DFT results

HSE06+D3(BJ) predicts that C7H11NO4 (space group P21) (at 2 GPa) (remark: doubtful) has a conduction-band effective mass of 3.35 m_0.
PET-OMAD-S (machine-learned potential) predicts that GaB₂P₂Sb (space group #156) (remark: without LO-TO splitting) has a highest-frequency Γ mode without LO–TO splitting of 718 1/cm.